Relaxed structures from a DFT study of these cases:
- MoCl5 adsorbed on a full inhibitor layer of butylphosphonic acid (bound by BuPO3H2 → PC4H10O3* + H*; 2.8 per nm²) on wurtzite CoO(0001) with 5.7 bridging OH per nm² (a model of cobalt's native oxide)
- the reaction [C4H9O3P]H* + MoCl5 → [C4H9O3P]MoCl4* + HCl at a full inhibitor layer of butylphosphonic acid (bound by BuPO3H2 → PC4H10O3* + H*; 2.8 per nm²) on wurtzite CoO(0001) with 5.7 bridging OH per nm² (a model of cobalt's native oxide)
- the reaction MoCl5 → MoCl4* + Cl* at a full inhibitor layer of butylphosphonic acid (bound by BuPO3H2 → PC4H10O3* + H*; 2.8 per nm²) on wurtzite CoO(0001) with 5.7 bridging OH per nm² (a model of cobalt's native oxide)
- MoCl5 adsorbed on a full inhibitor layer of butylphosphonic acid (bound by BuPO3H2 → PC4H10O3* + H*; 2.8 per nm²), less one molecule per cell, on wurtzite CoO(0001) with 5.7 bridging OH per nm² (a model of cobalt's native oxide)
- the reaction MoCl5 → MoCl4* + Cl* at a full inhibitor layer of butylphosphonic acid (bound by BuPO3H2 → PC4H10O3* + H*; 2.8 per nm²), less one molecule per cell, on wurtzite CoO(0001) with 5.7 bridging OH per nm² (a model of cobalt's native oxide)
- the reaction [C4H9O3P]* + MoCl5 → Cl* + [C4H9O3P]MoCl4* at a full inhibitor layer of butylphosphonic acid (bound by BuPO3H2 → PC4H10O3* + H*; 2.8 per nm²), less one molecule per cell, on wurtzite CoO(0001) with 5.7 bridging OH per nm² (a model of cobalt's native oxide)

They can include metastable forms and reference structures, such as a clean host or a free molecule. Learned potentials proposed many of the starting structures, and made any amorphous part.

A slab (C12Cl5Co48H49MoO65P3, net moment 1 μB), relaxed in r2SCAN+rVV10 with the first 40 atoms held:
183
Lattice="12.7368 0 0 -6.3684 11.0304 0 0 0 27.5" pbc="T T F"
H 1.754 0.906 6
H 8.122 0.905 6.001
H 0.161 3.662 6
H 6.529 3.664 6.001
H -1.429 6.42 6.001
H 4.937 6.42 6
H -3.023 9.176 6.001
H 3.343 9.177 6.001
O 1.616 0.841 6.953
O 7.983 0.842 6.953
O 4.662 0.851 7.036
O 11.029 0.853 7.035
O 0.023 3.599 6.952
O 3.07 3.609 7.035
O 6.391 3.6 6.953
O 9.437 3.61 7.036
O -1.568 6.356 6.953
O 1.477 6.366 7.035
O 4.799 6.357 6.953
O 7.845 6.368 7.035
O -3.161 9.113 6.953
O -0.115 9.124 7.035
O 3.206 9.114 6.953
O 6.253 9.125 7.036
Co -0.131 1.685 7.573
Co 6.237 1.686 7.574
Co -1.722 4.443 7.574
Co 4.645 4.444 7.574
Co -3.314 7.199 7.574
Co 3.053 7.201 7.574
Co -4.906 9.958 7.574
Co 1.461 9.959 7.574
Co 3.227 1.888 7.74
Co 9.595 1.89 7.74
Co 1.635 4.645 7.739
Co 8.002 4.647 7.74
Co 0.044 7.403 7.741
Co 6.411 7.405 7.739
Co -1.549 10.16 7.74
Co 4.818 10.162 7.739
O 6.358 1.848 9.518
O -0.032 1.883 9.518
O -1.634 4.601 9.52
O -3.231 7.387 9.508
O -4.877 10.118 9.541
O 1.558 10.086 9.549
O 4.734 4.602 9.552
O 3.122 7.326 9.568
O 9.492 1.819 9.672
O 3.112 1.864 9.676
O 7.953 4.536 9.664
O 1.521 4.627 9.685
O 0.003 7.31 9.686
O 6.294 7.313 9.673
O 4.72 10.03 9.678
O -1.63 10.079 9.666
Co 1.502 0.914 10.233
Co 4.754 0.937 10.187
Co 11.134 0.894 10.17
Co 6.312 3.664 10.241
Co -1.66 6.44 10.179
Co 7.94 6.412 10.2
Co -3.284 9.207 10.206
Co 7.885 0.881 10.253
Co -0.085 3.698 10.259
Co 3.129 3.732 10.309
Co 9.564 3.672 10.325
Co 4.683 6.419 10.315
Co 3.101 9.134 10.301
Co 6.331 9.149 10.343
Co -0.022 9.164 10.304
Co 1.581 6.44 10.449
O 11.156 0.834 12.09
O 4.752 0.945 12.108
O 7.938 6.333 12.102
O -1.752 6.458 12.099
O -3.28 9.261 12.15
O 7.912 0.849 12.208
O 1.552 0.928 12.194
O 6.378 3.643 12.183
O -0.115 3.672 12.154
O -0.101 9.117 12.24
O 9.644 3.596 12.261
O 3.048 3.77 12.26
O 4.716 6.423 12.292
O 3.139 9.121 12.287
O 6.313 9.059 12.309
O 1.592 6.477 12.412
Co 3.154 1.881 12.742
Co -3.287 7.426 12.748
Co 9.567 1.724 12.778
Co -0.051 1.861 12.777
Co 4.745 4.54 12.775
Co 1.52 10.03 12.825
Co -1.665 10.141 12.821
Co 6.335 1.824 12.863
Co 6.417 7.201 12.929
Co -4.868 10.137 12.853
Co 4.737 10.075 12.853
Co 8 4.512 12.973
Co -1.669 4.696 12.974
Co -0.174 7.266 13.017
Co 1.44 4.612 13.134
Co 3.188 7.324 13.128
O -0.239 5.414 14.069
O 9.345 5.408 14.326
O 7.834 3.188 14.574
O 9.771 1.446 14.725
O -0.467 1.838 14.687
O 3.561 1.942 14.666
O 5.288 4.485 14.686
O 7.046 6.441 14.699
O -3.597 7.845 14.74
O -2.061 10.544 14.701
O 6.016 1.347 14.8
O -0.926 8 14.787
O 1.017 10.097 14.769
O 4.987 10.508 14.771
H 8.598 2.654 14.891
O 1.562 3.566 14.855
H 5.943 5.208 14.871
H -1.896 8.076 14.94
O -5.034 10.106 14.852
H 0.617 10.987 14.949
H 7.026 2.793 14.96
H 2.343 2.99 15.03
H -0.188 5.622 15.01
O 3.658 7.731 14.998
H 4.1 8.6 15.017
H 0.766 3.031 15.062
P 8.54 6.461 15.117
H -0.51 8.835 15.06
H -4.536 9.301 15.12
H 6.763 10.014 15.117
P 4.573 0.928 15.226
P 11.138 0.942 15.243
H 4.655 4.562 15.445
H 1.654 9.917 15.517
Cl 1.278 6.68 16.497
H 1.155 1.58 16.824
H 8.646 4.039 16.911
C 8.669 6.194 16.877
C 4.478 0.948 17.007
C 11.156 1.053 17.037
H -0.856 3.108 17.015
H 7.047 4.776 16.953
H -3.006 6.265 17.138
Mo 3.41 7.418 17.112
Cl 4.128 5.111 17.242
Cl 5.633 8.2 17.205
Cl 2.594 9.695 17.195
H 3.483 0.57 17.268
H 10.108 1.133 17.328
H 4.513 1.998 17.32
C 8.068 4.865 17.338
H -0.769 10.145 17.293
H 11.497 0.089 17.426
H 8.15 7.031 17.355
H 6.552 0.577 17.477
C -0.752 2.201 17.622
C 5.574 0.134 17.696
C 0.723 1.856 17.794
H 1.487 3.889 17.79
H 0.795 0.958 18.419
C 1.501 3 18.424
H -1.165 2.448 18.605
H 2.547 2.74 18.591
H 7.941 2.555 18.856
H 6.359 3.347 18.893
C 8.021 4.726 18.853
C 5.376 0.07 19.207
C 7.386 3.405 19.265
H 9.034 4.804 19.263
H 7.446 5.559 19.27
H 1.072 3.273 19.391
Cl 3.067 7.314 19.362
H -1.963 10.635 19.417
H 0.202 9.314 19.518
H 5.317 1.09 19.603
H 1.087 10.811 19.75
C 0.118 10.331 19.906
H 7.355 3.29 20.349
H -0.059 10.27 20.981

A slab (C12Cl5Co48H49MoO65P3, net moment 1.2 μB), relaxed in r2SCAN+rVV10 with the first 40 atoms held:
183
Lattice="12.7368 0 0 -6.3684 11.0304 0 0 0 27.5" pbc="T T F"
H 1.754 0.906 6
H 8.122 0.905 6.001
H 0.161 3.662 6
H 6.529 3.664 6.001
H -1.429 6.42 6.001
H 4.937 6.42 6
H -3.023 9.176 6.001
H 3.343 9.177 6.001
O 1.616 0.841 6.953
O 7.983 0.842 6.953
O 4.662 0.851 7.036
O 11.029 0.853 7.035
O 0.023 3.599 6.952
O 3.07 3.609 7.035
O 6.391 3.6 6.953
O 9.437 3.61 7.036
O -1.568 6.356 6.953
O 1.477 6.366 7.035
O 4.799 6.357 6.953
O 7.845 6.368 7.035
O -3.161 9.113 6.953
O -0.115 9.124 7.035
O 3.206 9.114 6.953
O 6.253 9.125 7.036
Co -0.131 1.685 7.573
Co 6.237 1.686 7.574
Co -1.722 4.443 7.574
Co 4.645 4.444 7.574
Co -3.314 7.199 7.574
Co 3.053 7.201 7.574
Co -4.906 9.958 7.574
Co 1.461 9.959 7.574
Co 3.227 1.888 7.74
Co 9.595 1.89 7.74
Co 1.635 4.645 7.739
Co 8.002 4.647 7.74
Co 0.044 7.403 7.741
Co 6.411 7.405 7.739
Co -1.549 10.16 7.74
Co 4.818 10.162 7.739
O 6.353 1.848 9.517
O -0.033 1.879 9.515
O -1.645 4.603 9.515
O -3.256 7.356 9.523
O -4.886 10.104 9.548
O 4.743 4.605 9.552
O 3.147 7.321 9.563
O 1.568 10.054 9.554
O 3.101 1.849 9.672
O 9.49 1.816 9.663
O 1.537 4.607 9.665
O 7.952 4.565 9.668
O -0.039 7.303 9.666
O 6.305 7.316 9.678
O 4.739 10.015 9.686
O -1.635 10.063 9.665
Co 1.494 0.9 10.243
Co 4.746 0.927 10.172
Co 7.887 0.866 10.228
Co 11.132 0.883 10.156
Co -0.083 3.701 10.243
Co 6.321 3.668 10.241
Co -1.679 6.422 10.217
Co -3.294 9.186 10.202
Co 3.142 3.717 10.302
Co 9.556 3.673 10.315
Co 4.708 6.415 10.341
Co 7.917 6.417 10.291
Co -0.027 9.148 10.294
Co 3.127 9.12 10.321
Co 1.569 6.438 10.363
Co 6.337 9.131 10.401
O 4.728 0.934 12.091
O 11.136 0.855 12.074
O -0.1 3.733 12.133
O -1.739 6.463 12.131
O -3.284 9.259 12.147
O 7.906 0.833 12.181
O 1.523 0.933 12.211
O 9.612 3.588 12.239
O 6.397 3.655 12.184
O 7.878 6.371 12.193
O -0.109 9.097 12.223
O 3.08 3.759 12.251
O 4.756 6.438 12.311
O 1.54 6.491 12.276
O 3.183 9.123 12.325
O 6.327 9.061 12.361
Co -0.072 1.913 12.721
Co -3.295 7.421 12.741
Co 9.543 1.725 12.777
Co 6.326 1.82 12.795
Co 3.144 1.875 12.756
Co 4.767 4.563 12.756
Co 1.527 10.012 12.773
Co -1.666 10.131 12.791
Co -4.865 10.138 12.876
Co 4.762 10.116 12.888
Co 8.016 4.52 13.007
Co -0.164 7.255 13.012
Co 1.477 4.64 13.094
Co -1.678 4.653 13.06
Co 3.166 7.299 13.059
Co 6.383 7.233 13.207
O -0.164 5.452 14.062
O 9.512 5.283 14.371
O -0.646 2.243 14.581
O 7.842 3.213 14.637
O 6.051 1.349 14.732
O 9.742 1.37 14.723
O 3.557 1.821 14.693
O 5.224 4.365 14.698
O 1.044 10.088 14.717
O -1.925 10.465 14.707
O 5.34 10.795 14.691
O 1.603 3.527 14.788
O 7.204 6.207 14.795
O -3.507 7.731 14.753
H 7.05 2.705 14.919
H 8.619 2.682 14.923
O -0.753 7.946 14.888
O 4.987 8.049 14.862
O -4.776 10.108 14.88
H 0.673 10.989 14.894
H 2.344 2.909 14.982
H 0.758 3.052 14.968
H 5.95 4.974 14.98
H -0.126 5.635 15.006
H -1.727 8 15.002
H -0.404 8.842 15.049
H 5.154 9.009 14.954
H -4.331 9.274 15.146
P 4.644 0.867 15.209
P 11.194 1.139 15.198
P 8.7 6.328 15.168
Cl 2.622 6.513 15.175
H -5.673 10.143 15.257
H 4.545 4.493 15.379
H 1.788 9.935 15.369
H 1.264 1.683 16.675
Mo 4.325 7.569 16.733
Cl 3.141 9.703 16.664
H -0.691 3.326 16.907
C 8.928 6.104 16.925
C 4.658 0.89 16.996
C 11.279 1.289 16.994
H 9.534 4.032 16.979
H 7.794 4.276 17.028
H -2.808 6.475 17.173
H -0.465 10.159 17.216
H 3.711 0.455 17.334
H 6.783 0.646 17.28
H 10.242 1.403 17.315
H 4.659 1.941 17.304
H 11.61 0.328 17.396
H 1.711 4.06 17.423
C 8.744 4.663 17.404
Cl 5.333 5.524 17.371
H 8.201 6.764 17.412
C -0.58 2.428 17.526
C 5.856 0.154 17.6
C 0.895 2.055 17.64
Cl 6.135 8.695 17.698
C 1.743 3.223 18.124
H 0.983 1.209 18.332
H 2.79 2.943 18.254
Cl 2.748 7.131 18.387
H -0.945 2.701 18.521
C 8.75 4.56 18.923
H 9.268 2.453 19.047
H 7.533 2.773 19.015
C 5.815 0.114 19.123
H 1.384 3.591 19.088
H 9.708 4.92 19.315
H 7.978 5.227 19.321
H 0.835 9.486 19.332
H 7.958 0.037 19.435
C 8.49 3.137 19.397
H -1.446 10.596 19.442
H 5.701 1.134 19.506
C 0.696 10.502 19.708
H 8.46 3.071 20.485
H 0.648 10.456 20.797

A slab (C12Co48H49O65P3), relaxed in r2SCAN+rVV10 with the first 40 atoms held:
177
Lattice="12.7368 0 0 -6.3684 11.0304 0 0 0 27.5" pbc="T T F"
H 1.754 0.906 6
H 8.122 0.905 6.001
H 0.161 3.662 6
H 6.529 3.664 6.001
H -1.429 6.42 6.001
H 4.937 6.42 6
H -3.023 9.176 6.001
H 3.343 9.177 6.001
O 1.616 0.841 6.953
O 7.983 0.842 6.953
O 4.662 0.851 7.036
O 11.029 0.853 7.035
O 0.023 3.599 6.952
O 3.07 3.609 7.035
O 6.391 3.6 6.953
O 9.437 3.61 7.036
O -1.568 6.356 6.953
O 1.477 6.366 7.035
O 4.799 6.357 6.953
O 7.845 6.368 7.035
O -3.161 9.113 6.953
O -0.115 9.124 7.035
O 3.206 9.114 6.953
O 6.253 9.125 7.036
Co -0.131 1.685 7.573
Co 6.237 1.686 7.574
Co -1.722 4.443 7.574
Co 4.645 4.444 7.574
Co -3.314 7.199 7.574
Co 3.053 7.201 7.574
Co -4.906 9.958 7.574
Co 1.461 9.959 7.574
Co 3.227 1.888 7.74
Co 9.595 1.89 7.74
Co 1.635 4.645 7.739
Co 8.002 4.647 7.74
Co 0.044 7.403 7.741
Co 6.411 7.405 7.739
Co -1.549 10.16 7.74
Co 4.818 10.162 7.739
O -0.046 1.872 9.52
O 6.35 1.861 9.525
O -1.636 4.618 9.528
O 4.737 4.564 9.536
O 3.128 7.345 9.545
O -3.247 7.356 9.526
O -4.87 10.11 9.544
O 1.541 10.109 9.546
O 9.519 1.833 9.679
O 3.103 1.853 9.675
O 1.545 4.622 9.686
O 7.941 4.56 9.685
O -0.005 7.325 9.689
O 6.331 7.329 9.665
O 4.747 10.047 9.68
O -1.62 10.065 9.673
Co 1.488 0.908 10.221
Co 4.746 0.928 10.159
Co 7.9 0.908 10.226
Co 11.14 0.895 10.224
Co -1.66 6.444 10.219
Co 4.713 6.407 10.209
Co -3.283 9.183 10.187
Co 3.107 9.164 10.238
Co -0.075 3.696 10.259
Co 3.138 3.717 10.319
Co 6.314 3.675 10.267
Co 9.565 3.691 10.329
Co 7.927 6.419 10.305
Co -0.013 9.165 10.329
Co 1.583 6.444 10.41
Co 6.338 9.144 10.371
O 4.716 0.925 12.095
O 4.79 6.323 12.126
O -1.707 6.509 12.15
O -3.27 9.248 12.143
O 11.141 0.819 12.158
O 1.528 0.917 12.19
O 7.936 0.917 12.194
O 6.364 3.649 12.236
O -0.064 3.678 12.179
O 7.875 6.381 12.229
O 3.115 9.19 12.215
O 9.603 3.629 12.283
O 3.071 3.73 12.281
O -0.063 9.147 12.291
O 6.309 9.059 12.33
O 1.61 6.492 12.372
Co 3.129 1.856 12.747
Co 6.312 1.807 12.758
Co 9.586 1.781 12.805
Co -0.054 1.871 12.776
Co 4.742 4.545 12.814
Co 3.262 7.35 12.846
Co -3.281 7.41 12.757
Co -4.867 10.12 12.796
Co -1.672 10.132 12.777
Co 1.537 10.103 12.805
Co 4.727 10.033 12.909
Co 7.989 4.535 13.005
Co -1.633 4.696 12.969
Co 1.481 4.626 13.103
Co 6.325 7.204 13.129
Co -0.113 7.301 13.056
O -0.176 5.459 14.1
O 4.521 7.593 14.323
O 9.412 5.364 14.398
O 3.506 1.757 14.702
O -0.419 1.863 14.742
O -1.784 10.471 14.749
O 9.809 1.443 14.809
O 6.034 1.463 14.756
O 7.736 3.384 14.776
O 4.869 5.006 14.832
H 4.612 5.974 14.842
O -3.439 7.816 14.792
O -4.923 10.04 14.825
O 1.546 10.527 14.82
O 5.035 10.51 14.844
H 7.164 0.129 14.926
H 8.691 0.095 14.948
H 7.035 2.706 14.933
O 1.667 3.65 14.932
O 7.162 6.47 14.947
H 2.432 3.042 15.037
H 8.575 2.975 15.049
H -0.189 5.614 15.047
H -1.723 7.837 15.004
O -0.747 8.001 14.955
H 4.448 8.302 14.972
H -0.73 8.972 15.046
H -4.427 9.21 15.035
H 0.874 3.092 15.067
H 5.809 5.088 15.086
H 6.874 9.948 15.074
P 4.658 0.897 15.217
P 8.674 6.448 15.197
P 11.208 0.949 15.275
H 1.135 1.647 16.837
H 9.238 4.081 16.949
C 4.633 0.945 17.009
C 8.992 6.214 16.956
C 11.22 1.002 17.086
H -0.947 3.096 17.09
H -2.68 6.419 17.115
H 7.591 4.599 17.238
H 3.702 0.464 17.325
H 4.565 1.999 17.298
H -0.416 10.287 17.294
H 11.659 0.065 17.442
H 6.756 0.814 17.359
H 10.17 0.99 17.391
C 8.634 4.825 17.479
H 8.433 6.988 17.493
H 1.4 4.003 17.643
C 5.846 0.283 17.662
C -0.768 2.196 17.69
C 0.733 1.948 17.81
C 1.483 3.163 18.336
H 0.889 1.094 18.48
H 2.545 2.951 18.467
H -1.171 2.406 18.686
H 9.1 2.516 18.952
C 8.854 4.668 18.978
C 5.758 0.267 19.183
H 7.442 3.042 19.235
H 9.902 4.882 19.218
H 1.085 3.48 19.304
H 5.617 1.292 19.547
C 8.489 3.269 19.457
H 8.256 5.413 19.515
H 0.774 9.658 19.49
H -1.504 10.741 19.486
H 7.891 0.222 19.561
C 0.626 10.686 19.827
H 8.636 3.151 20.532
H 0.55 10.676 20.915

A slab (C12Co48H49O65P3), relaxed in r2SCAN+rVV10 with the first 40 atoms held:
177
Lattice="12.7368 0 0 -6.3684 11.0304 0 0 0 27.5" pbc="T T F"
H 1.754 0.906 6
H 8.122 0.905 6.001
H 0.161 3.662 6
H 6.529 3.664 6.001
H -1.429 6.42 6.001
H 4.937 6.42 6
H -3.023 9.176 6.001
H 3.343 9.177 6.001
O 1.616 0.841 6.953
O 7.983 0.842 6.953
O 4.662 0.851 7.036
O 11.029 0.853 7.035
O 0.023 3.599 6.952
O 3.07 3.609 7.035
O 6.391 3.6 6.953
O 9.437 3.61 7.036
O -1.568 6.356 6.953
O 1.477 6.366 7.035
O 4.799 6.357 6.953
O 7.845 6.368 7.035
O -3.161 9.113 6.953
O -0.115 9.124 7.035
O 3.206 9.114 6.953
O 6.253 9.125 7.036
Co -0.131 1.685 7.573
Co 6.237 1.686 7.574
Co -1.722 4.443 7.574
Co 4.645 4.444 7.574
Co -3.314 7.199 7.574
Co 3.053 7.201 7.574
Co -4.906 9.958 7.574
Co 1.461 9.959 7.574
Co 3.227 1.888 7.74
Co 9.595 1.89 7.74
Co 1.635 4.645 7.739
Co 8.002 4.647 7.74
Co 0.044 7.403 7.741
Co 6.411 7.405 7.739
Co -1.549 10.16 7.74
Co 4.818 10.162 7.739
O -0.052 1.872 9.519
O 6.356 1.853 9.523
O -1.63 4.601 9.535
O 3.131 7.322 9.549
O -3.248 7.38 9.514
O -4.87 10.128 9.541
O 4.734 4.584 9.558
O 1.559 10.08 9.558
O 9.509 1.824 9.679
O 3.104 1.879 9.677
O 7.958 4.533 9.677
O 1.543 4.596 9.669
O -0.072 7.346 9.663
O 6.314 7.316 9.673
O 4.714 10.035 9.685
O -1.626 10.083 9.674
Co 1.491 0.931 10.227
Co 4.74 0.947 10.162
Co 7.898 0.886 10.229
Co 11.136 0.891 10.208
Co -1.687 6.43 10.217
Co 7.941 6.402 10.239
Co -3.284 9.2 10.188
Co -0.062 3.689 10.291
Co 6.318 3.671 10.252
Co 9.576 3.673 10.35
Co 1.525 6.438 10.321
Co 4.699 6.408 10.28
Co 3.104 9.118 10.293
Co -0.022 9.171 10.331
Co 6.334 9.155 10.324
Co 3.13 3.737 10.362
O 11.149 0.817 12.144
O 4.707 0.957 12.096
O -1.762 6.474 12.149
O -3.278 9.248 12.143
O 1.54 0.949 12.193
O 7.933 0.86 12.196
O 6.4 3.639 12.216
O 0.016 3.685 12.205
O 7.938 6.328 12.157
O 4.76 6.417 12.246
O 1.395 6.489 12.223
O 9.634 3.6 12.311
O 3.091 3.793 12.321
O 3.153 9.066 12.295
O 6.326 9.07 12.296
O -0.087 9.159 12.29
Co 9.576 1.742 12.806
Co 6.325 1.799 12.77
Co -0.055 1.885 12.788
Co 3.133 1.914 12.76
Co 4.795 4.545 12.821
Co -3.29 7.42 12.784
Co 1.561 10.038 12.8
Co -4.855 10.156 12.794
Co -1.684 10.16 12.76
Co -1.583 4.667 12.91
Co 3.069 7.205 12.876
Co 6.404 7.219 12.921
Co 4.738 10.034 12.862
Co 8.006 4.511 13.021
Co -0.198 7.31 13.046
Co 1.522 4.718 13.292
O -0.24 5.452 14.145
O 9.238 5.426 14.464
O 2.876 6.09 14.483
O 3.496 1.747 14.71
O -0.477 1.813 14.743
O 7.776 3.28 14.732
O -1.837 10.447 14.738
O 6.024 1.405 14.753
O 9.767 1.351 14.8
O 4.974 4.72 14.847
O 6.971 6.612 14.798
O -3.567 7.874 14.797
O -4.974 10.117 14.815
O 1.508 10.44 14.815
O 5.025 10.446 14.802
H 7.133 0.053 14.908
H 7.021 2.682 14.939
H 4.136 5.288 14.938
O -0.838 7.999 14.949
H 8.583 2.806 15.001
O 1.576 3.532 15.014
H 5.72 5.334 15.022
H -1.802 7.802 15.022
H -0.861 8.975 15.025
H -4.482 9.286 15.033
H 6.813 10.011 15.029
H 2.288 11.027 14.96
H 2.351 2.936 15.11
H 0.789 2.953 15.096
H -0.376 5.6 15.083
P 4.639 0.871 15.215
H 2.268 6.383 15.168
P 8.469 6.539 15.177
P 11.171 0.869 15.263
H 1.094 1.515 16.861
C 4.618 0.9 17.008
H 8.685 4.189 16.981
C 8.586 6.332 16.96
C 11.173 0.889 17.074
H -0.977 2.977 17.124
H 7.06 4.814 17.116
H -3.098 6.477 17.229
H -0.454 10.216 17.243
H 3.676 0.436 17.318
H 4.576 1.952 17.31
H 6.734 0.73 17.373
H 10.121 0.88 17.372
H 8.021 7.149 17.422
H 5.233 10.971 17.412
C 8.09 4.975 17.453
C 5.815 0.199 17.648
C -0.811 2.064 17.708
H 1.364 3.852 17.713
C 0.687 1.801 17.837
C 1.442 3 18.391
H 0.83 0.933 18.492
H 2.503 2.779 18.521
H -1.223 2.257 18.705
H 8.254 2.652 18.953
C 8.157 4.818 18.966
H 6.621 3.298 19.092
C 5.711 0.124 19.166
H 9.19 4.965 19.302
H 1.043 3.3 19.364
C 7.657 3.448 19.406
H 7.562 5.603 19.445
H 0.719 9.498 19.419
H -1.556 10.589 19.437
H 7.84 0.055 19.566
H 5.571 1.133 19.569
C 0.57 10.512 19.798
H 7.701 3.323 20.49
H 0.482 10.456 20.884

A slab (C12Co48H49O65P3), relaxed in r2SCAN+rVV10 with the first 40 atoms held:
177
Lattice="12.7368 0 0 -6.3684 11.0304 0 0 0 27.5" pbc="T T F"
H 1.754 0.906 6
H 8.122 0.905 6.001
H 0.161 3.662 6
H 6.529 3.664 6.001
H -1.429 6.42 6.001
H 4.937 6.42 6
H -3.023 9.176 6.001
H 3.343 9.177 6.001
O 1.616 0.841 6.953
O 7.983 0.842 6.953
O 4.662 0.851 7.036
O 11.029 0.853 7.035
O 0.023 3.599 6.952
O 3.07 3.609 7.035
O 6.391 3.6 6.953
O 9.437 3.61 7.036
O -1.568 6.356 6.953
O 1.477 6.366 7.035
O 4.799 6.357 6.953
O 7.845 6.368 7.035
O -3.161 9.113 6.953
O -0.115 9.124 7.035
O 3.206 9.114 6.953
O 6.253 9.125 7.036
Co -0.131 1.685 7.573
Co 6.237 1.686 7.574
Co -1.722 4.443 7.574
Co 4.645 4.444 7.574
Co -3.314 7.199 7.574
Co 3.053 7.201 7.574
Co -4.906 9.958 7.574
Co 1.461 9.959 7.574
Co 3.227 1.888 7.74
Co 9.595 1.89 7.74
Co 1.635 4.645 7.739
Co 8.002 4.647 7.74
Co 0.044 7.403 7.741
Co 6.411 7.405 7.739
Co -1.549 10.16 7.74
Co 4.818 10.162 7.739
O -0.046 1.87 9.519
O 6.35 1.862 9.525
O -1.637 4.617 9.526
O 4.738 4.563 9.539
O 3.129 7.347 9.545
O -3.249 7.351 9.523
O -4.868 10.111 9.544
O 1.544 10.111 9.544
O 9.516 1.83 9.679
O 3.102 1.856 9.676
O 1.549 4.623 9.685
O 7.936 4.561 9.686
O -0.004 7.322 9.688
O 6.328 7.333 9.665
O 4.746 10.05 9.679
O -1.626 10.067 9.674
Co 1.488 0.908 10.223
Co 4.746 0.932 10.158
Co 7.896 0.909 10.23
Co 11.139 0.895 10.227
Co -1.661 6.442 10.218
Co 4.712 6.408 10.21
Co -3.285 9.175 10.186
Co 3.109 9.167 10.241
Co -0.072 3.697 10.251
Co 3.138 3.718 10.326
Co 6.313 3.672 10.275
Co 9.561 3.69 10.323
Co 7.923 6.422 10.306
Co -0.012 9.165 10.314
Co 1.585 6.444 10.411
Co 6.337 9.148 10.371
O 4.716 0.933 12.094
O 4.786 6.329 12.13
O -1.702 6.505 12.146
O -3.274 9.213 12.143
O 11.139 0.823 12.163
O 1.531 0.913 12.195
O 7.924 0.914 12.2
O 6.359 3.632 12.25
O -0.054 3.68 12.169
O 7.859 6.387 12.225
O 3.121 9.201 12.218
O 9.598 3.623 12.276
O 3.07 3.737 12.289
O -0.063 9.147 12.273
O 6.306 9.071 12.329
O 1.614 6.492 12.372
Co -1.679 10.128 12.737
Co 6.308 1.794 12.795
Co 9.577 1.778 12.798
Co -0.05 1.874 12.771
Co 3.128 1.861 12.75
Co 4.743 4.55 12.819
Co -3.277 7.385 12.797
Co 3.261 7.36 12.842
Co -4.857 10.11 12.794
Co 1.533 10.097 12.802
Co 4.731 10.043 12.929
Co 7.974 4.524 12.994
Co -1.626 4.688 12.954
Co -0.109 7.301 13.04
Co 1.479 4.627 13.117
Co 6.323 7.217 13.126
O -0.176 5.455 14.097
O 9.382 5.39 14.294
O 4.521 7.628 14.316
O 3.527 1.777 14.701
O -0.466 1.951 14.723
O -1.804 10.468 14.699
O 6.044 1.443 14.802
O 9.775 1.441 14.808
O 4.873 5.029 14.834
H 4.613 5.993 14.839
O -4.896 10.022 14.821
O 1.541 10.501 14.822
H 7.162 0.107 14.937
O 7.731 3.426 14.868
O -3.4 7.794 14.863
O -0.711 8.023 14.933
O 5.075 10.566 14.854
H 8.686 0.067 14.951
H 7.033 2.743 15.004
O 1.671 3.656 14.96
H -0.175 5.597 15.047
O 7.161 6.509 14.956
H -1.68 7.838 15.014
H 4.439 8.317 14.985
H -0.712 8.996 14.994
H -4.405 9.193 15.049
H 2.433 3.043 15.056
H 8.571 2.977 15.07
H 0.872 3.102 15.083
H 5.81 5.112 15.097
H 6.902 9.951 15.079
P 4.651 0.878 15.213
P 8.671 6.425 15.187
P 11.193 1.003 15.265
H -1.978 4.831 16.41
C 9.009 5.979 16.899
H -1.627 6.487 16.873
C 4.56 0.829 17.004
C 11.243 1.105 17.059
H 8.367 5.124 17.132
C -2.256 5.623 17.117
H 3.533 0.534 17.246
H 0.593 1.608 17.227
H -0.952 9.896 17.212
H 10.883 2.102 17.336
H -6.092 10.92 17.308
H 6.583 0.163 17.38
H 4.697 1.85 17.375
H 10.524 0.38 17.453
H 8.698 6.806 17.545
C -0.1 0.864 17.637
C -0.808 10.895 17.638
H -0.161 4.032 17.995
C -1.933 5.165 18.533
H 0.169 5.695 18.468
C -0.456 4.825 18.689
H 10.189 4.291 18.782
C -0.074 0.929 19.159
H -2.213 5.948 19.246
C -0.943 10.813 19.154
H 1.981 1.588 19.349
H -0.165 8.801 19.356
H -1.975 10.547 19.407
H -4.587 10.867 19.406
H -0.507 1.88 19.485
H 1.054 10.059 19.542
H 12.017 0.142 19.565
H 5.6 0.773 19.589
C 1.335 0.785 19.715
H -0.218 4.492 19.7
C 0.016 9.799 19.763
H 1.346 0.819 20.806
H -0.091 9.743 20.847
